Computed values

1. Rb$_{3}$Fe$_{2}$S$_{4}$ (Pnma): r2SCAN+rVV10 stiffness matrix element C$_{11}$ 45.9 GPa, stiffness matrix element C$_{12}$ 16.5 GPa, stiffness matrix element C$_{13}$ 19.6 GPa, stiffness matrix element C$_{22}$ 50.2 GPa, stiffness matrix element C$_{23}$ 16.9 GPa, stiffness matrix element C$_{33}$ 44.8 GPa
2. Ca$_{3}$Fe$_{7}$Si$_{6}$O$_{24}$ (P1): r2SCAN+U stiffness matrix element C$_{11}$ 248 GPa, stiffness matrix element C$_{12}$ 106 GPa, stiffness matrix element C$_{13}$ 107 GPa, stiffness matrix element C$_{22}$ 252 GPa, stiffness matrix element C$_{23}$ 103 GPa, stiffness matrix element C$_{33}$ 258 GPa